Calculated properties

Compound; Space group; Method; Remark; ΔE_mix vs. I-42m Cu2ZnGeSe4 and I-42m Cu2ZnSiSe4 [meV per atom]
Cu4GeSe8SiZn2; Amm2; HSE06; doubtful: it includes the strain energy of another functional's geometry; 0.922